First-principles data

(101)-oriented alpha-cristobalite SiO$_2$ with a silanol number of 4.9 OH/nm2 (all single silanols), reaction O-Sn(NMe2)2(OH)* + H2O → O-Sn(NMe2)(OH)2* + HNMe2 (co-reactant's ligand exchange; following O-H* + Sn(NMe2)4 → O-Sn(NMe2)3* + HNMe2 and then O-Sn(NMe2)3* + H2O → O-Sn(NMe2)2(OH)* + HNMe2; the grafted Sn is bonded to one O of the surface), 1.63 nm² cell by r2SCAN+rVV10 -> highest occupied level of the slab relative to the vacuum level after the reaction and removal of any gaseous product -5.90 eV, vacuum-referenced LUMO level of the slab after the step and desorption of any gaseous product -2.44 eV, Δμ$_z$ per cell (z outward, surface after the step minus surface before, any gaseous product removed) -0.14 e Å